Q: What does r2SCAN+rVV10 give for KAg2SbBr6 [R3]?
A: The closest Ag–Br contact distance is 2.76 Å, the closest Sb–Br contact distance is 2.76 Å and the closest K–Br contact distance is 3.18 Å.

Task: estimate the r2SCAN+rVV10 result for K2SnSbH [P2_1/m].
Answer: hole effective mass at 4 degrees from the crystallographic c direction 0.23 m0, valence-band hole effective mass at an angle of 4° to the reciprocal axis a* 1.2 m0 and b-axis hole effective mass 1.3 m0